{"formula": "hexagonal SbInS2", "sg": "P-6m2, No. 187", "xc": "PBE", "calculated E_gap [eV]": 0.0}
{"formula": "trigonal PbCd2S2Se", "sg": "P3m1, No. 156", "xc": "PBE", "calculated E_gap [eV]": 1.2}
{"formula": "cubic K2AgSbCl6", "case": "under 2 GPa", "xc": "GLLB-SC", "calculated E_gap [eV]": 2.0}
{"formula": "wurtzite zinc oxide", "xc": "revPBE+D3(BJ)", "calculated E_gap [eV]": 0.9, "lab value": "band gap = 3.2 eV (300 K)"}
{"formula": "cubic K2AgCrF6", "sg": "Fm-3m, No. 225", "xc": "PBEsol", "calculated E_gap [eV]": 1.5}
{"formula": "orthorhombic Ta3CN2", "sg": "Amm2, No. 38", "xc": "LAK", "calculated E_gap [eV]": 0.0}
{"formula": "ordered Hf0.5Ti0.5SSe", "case": "freestanding sheet, uniaxial ε = +1.5% along the shortest lattice translation", "xc": "HSE06", "calculated E_gap [eV]": 0.9}
{"formula": "rhombohedral dimolybdenum nitride", "sg": "R-3m, No. 166", "case": "+0.75% uniaxial deformation along [0001]", "xc": "PBEsol", "calculated E_gap [eV]": 0.0, "lab value": "unstrained Mo2N (phase not stated): band gap = 0 eV (a metal, no gap)"}
{"formula": "monoclinic silver diphosphide", "sg": "P21/c, No. 14", "case": "+2% equibiaxial strain in (001)", "xc": "PBEsol+D3", "calculated E_gap [eV]": 0.4}
{"formula": "MoTe2", "case": "sheet, +2% biaxial strain in its plane", "xc": "WC", "calculated E_gap [eV]": 1.1}
{"formula": "orthorhombic ordered MoS1.5Te0.5", "sg": "Imm2, No. 44", "xc": "r2SCAN+rVV10", "calculated E_gap [eV]": 0.3}
{"formula": "tetragonal ordered Cd0.5Zn0.5S", "sg": "P-4m2, No. 115", "case": "+1% uniaxial deformation along [110]", "xc": "PBE", "calculated E_gap [eV]": 1.6}